DFT results

compound	space group	case	functional	remark	result
SrPt2GaAl	I-4m2	-	MACE-MPA-0 (machine-learned potential)	-	minimum optical phonon frequency ω_min at the Γ point (imaginary modes negative) 81.42 cm-1
monoclinic Bi₄S₃O₃	Cc, No. 9	-	r2SCAN meta-GGA	doubtful: it includes the strain energy of another functional's geometry	mixing enthalpy with respect to P31c Bi₂O₃ and P31c Bi₂S₃ 36.80 meV per atom
tetragonal CrNi₂	I4/mmm, No. 139	-	r2SCAN meta-GGA	-	formation energy from the elements 0.14 eV atom⁻¹
orthorhombic CaZrO₃	-	point defect Au_Zr, sublattice concentration 1/8	r2SCAN meta-GGA	doubtful: two programs disagree under PBEsol	ΔE_sub 11.96 eV
tetragonal Au₅Ag₄Al(110) surface	P4/mmm, No. 123	6.2 Å thin film	r2SCAN+rVV10	-	electron work function 4.65 eV
tetragonal CdIn₂O₄	I4₁/amd, No. 141	-	DD-RSH-CAM	-	theoretical maximum gap around the Fermi energy 3.657 eV; theoretical occupied-unoccupied gap 3.657 eV
trigonal ordered Hf₀.₈Zr₀.₂S₀.₄Se₁.₆	P3m1, No. 156	-	r2SCAN+D3(BJ)	-	lattice parameter a 3.733 Å; c 30.67 Å
Hg3Zn2Te5	R3m	(11-20) surface, 4.5 Å film	N12	-	E_vac − E_VBM 4.97 eV
orthorhombic ordered HgS₀.₅Te₀.₅	Fdd2, No. 43	-	r2SCAN meta-GGA	-	atomic volume 30.6 Å3/atom
rock-salt SrS	Fm-3m	(001) surface, 12.0 Å film	HSE06 hybrid DFT	-	E_vac − E_VBM 5.15 eV
ordered Ba₀.₅Sr₀.₅	-	(001)-oriented slab, thickness: approx. 10 Å	PBEsol+SOC	-	electron work function 2.45 eV
orthorhombic Mg₃PdAu(001) surface	Cmcm, No. 63	9.4 Å thin film	r2SCAN meta-GGA	-	surface energy per unit area 0.99 J m-2